Ti (P6$_3$/mmc), substitutional W solute on the Ti site at the (0001) deformation fault (I2) by DFT (r2SCAN) => d$_{NN}$(W), site closest to fault plane 2.858 Å, shortest interatomic distance to W at a site far from the fault 2.812 Å, V$_{rel}$ (far from the fault) -2.3 Å3